{"compound": "ZnO", "space_group": "P63mc", "system": "wurtzite structure, in compression along [0001], other stresses relaxed", "method": "RPBE", "true compressive stress (at 0.8% compressive strain) [GPa]": 1.09, "true compressive stress (at 2% compressive strain) [GPa]": 2.63, "true compressive stress (at 4% compressive strain) [GPa]": 4.93, "true compressive stress (at 6% compressive strain) [GPa]": 6.70, "true compressive stress (at 8% compressive strain) [GPa]": 7.95, "true compressive stress (at 10% compressive strain) [GPa]": 8.47}